Simulation summary

DFT-r2SCAN run on manganese beryllium boride Mn₂BeB₂ in No. 63 finished: E_f = -0.22 eV per atom
DFT-r2SCAN run on cobalt germanide Co₆Ge in No. 12 finished: E_f = 0.01 eV per atom
DFT-r2SCAN run on Cs₂Hg₂I₅Br in No. 1 finished: E_f = -0.98 eV per atom
DFT-HSE06 run on BaSrSbH in No. 63 finished: E_f = -0.94 eV per atom
DFT-HSE06 run on CdCO₃ in No. 62 finished: calculated direct band gap = 5.05 eV
DFT-r2SCAN run on ytterbium aluminum silicide YbAl₂Si₂ in No. 164 finished: mass per unit volume = 4.68 g/cm^3, E_hull (compound itself excluded from the hull) = -34 meV/atom, E_coh = 4.11 eV per atom, DOS(E_F) = 0.39 per eV per atom
DFT-r2SCAN run on tetragonal RbCrF₃ perovskite finished: volume per atom = 15.3 Å³/atom
DFT-r2SCAN run on Th-Pd-Pb compound ThPdPb in No. 189 finished: calculated band gap = 0.00 eV
r2SCAN+rVV10 run on barium calcium bromide BaCa₂Br₆ in No. 60 finished: volume per atom = 33.8 Å³/atom
r2SCAN+rVV10 run on ScICl3 in C2/m finished: volume per atom = 33.6 Å³/atom
r2SCAN+rVV10 run on CsWBr6 in R-3 finished: calculated band gap = 0.23 eV
DD-r2SCANH run on SiClF₃ in No. 160 finished: difference between the lowest direct and fundamental band gaps (E_dir − E_g) in DD-r2SCANH = 0.05 eV
DFT-PBE run on silver manganese fluoride Ag₂Mn₃F₁₂ in No. 115 finished: mass per unit volume = 4.07 g/cm^3, E_hull (compound itself excluded from the hull) = 49 meV/atom, E_coh = 3.84 eV per atom, DOS(E_F) = 0.05 per eV per atom
DFT-r2SCAN run on HfWOs in P4mm finished: E_f = -0.33 eV per atom
DFT-r2SCAN run on WMo3O12 in Pm finished: E_f = -2.07 eV per atom
r2SCAN+rVV10 run on cesium magnesium hydride Cs₂MgH₄ in No. 139 finished: calculated direct band gap = 3.68 eV
DFT-HSE06 run on calcium chromium oxide Ca₂CrO₃ in No. 71 finished: calculated band gap = 2.69 eV
r2SCAN+rVV10 run on zirconium titanium iron antimonide ZrTiFe₂Sb₂ in No. 115 (remark: the magnetic order is undecided) finished: total magnetic moment per atom = 0.00 μB per atom
DFT-r2SCAN run on La5Mn4Si4H6 in I4/mmm finished: E_f = -0.71 eV per atom
DFT-r2SCAN run on calcium tantalum nitride CaTa₂N₂ in No. 166 finished: compression modulus = 220 GPa
r2SCAN0 run on CsAl2F7 in P2/m finished: E_f = -3.81 eV per atom
r2SCAN+U run on Ni2FeOF5 in Pca21 finished: volume per atom = 10.9 Å³/atom
DFT-PBE run on hafnium molybdenum germanide Hf₂Mo₃Ge₄ in No. 14 finished: volume per atom = 16.7 Å³/atom
DFT-r2SCAN run on platinum thorium chloride PtTh₂Cl₂ in No. 164 finished: total magnetic moment per atom = 0.00 μB per atom
r2SCAN+rVV10 run on thallium tungsten oxide Tl₂WO₄ in No. 164 finished: mass per unit volume = 8.11 g/cm^3, E_hull (compound itself excluded from the hull) = 12 meV/atom, E_coh = 5.25 eV per atom; vs lab value: Tl2WO4 (hexagonal): density 7.854 g/cm³
r2SCAN linear response, Monte Carlo run on potassium lithium manganese phosphide KLiMn₂P₂ in No. 129, transition: Néel finished: AFM transition temperature T_N from linear-response J_ij = 350 K
PBE+U run on manganese fluoride MnF₃ in No. 15 finished: total magnetic moment per atom = 1.00 μB per atom
r2SCAN+D4 run on HgIBr in No. 62 finished: E_f = -0.44 eV per atom
DFT-r2SCAN run on lithium lutetium selenide LiLuSe₂ in No. 166 finished: total magnetic moment per atom = 0.00 μB per atom
DFT-r2SCAN run on Gd-Au-Ga compound GdAuGa in No. 44 finished: E_f = -0.87 eV per atom
DFT-r2SCAN run on lithium palladium chromium oxide Li₂PdCr₂O₈ in No. 2 finished: total magnetic moment per atom = 0.00 μB per atom
DFT-r2SCAN run on manganese iridium gallium boride Mn₃Ir₃Ga₂B in No. 189 finished: calculated band gap = 0.00 eV